Computed values

Q: What does DFT (PBEsol) give for monoclinic V₂NaScO₇ [C2]?
A: The formation energy is -2.71 eV/atom.

Task: estimate the DFT (PBEsol) result for trigonal Zn₅CuO₆ [P3m1] (remark: doubtful: the cell isn't fully relaxed).
Answer: density of states within about 0.4 eV of the Fermi level 0.278 states/eV per atom, spin polarisation near the Fermi level -21.99 % and largest spin moment on one atom 0.258 μB

Task: estimate the AM05 result for monoclinic NiMn₂Fe [P2/m] (in the FePd₂Ni lattice).
Answer: computed band gap 0.00 eV

Q: What does PBEsol+DMFT give for tetragonal ReNb₈ [I4/mmm] (at p = 8 GPa)?
A: The computed band gap is 0.00 eV.